DFT results

rhombohedral ordered Sr0.25Ca1.75NH (#160) by DFT (PBEsol) → Debye temperature from elastic constants 504.3 K, max. Γ phonon freq. (computed cell) 832.9 cm⁻¹
Mg2Zn3O5 (C2) by DFT (PBEsol) → Debye temperature from elastic constants 443.3 K
orthorhombic VNi2Zn (#65) by DFT (PBEsol) → Debye temperature from elastic constants 484.4 K
monoclinic Ca2GaAl2 (#12) by DFT (PBEsol) → Debye temperature from elastic constants 375.0 K
rhombohedral ordered Mg0.25Zn0.75Se0.75Te0.25 (#160) by DFT (PBEsol) → Debye temperature from elastic constants 240.5 K
In2SbP (P-4m2) by MACE-MPA-0 (machine-learned potential) → Debye temperature from elastic constants 205.1 K
orthorhombic ordered Hf0.5Zr0.5Zn2 (#71) by DFT (PBEsol) → Debye temperature from elastic constants 367.2 K
monoclinic Ta2NiGe (#11) by DFT (PBEsol) → Debye temperature from elastic constants 351.7 K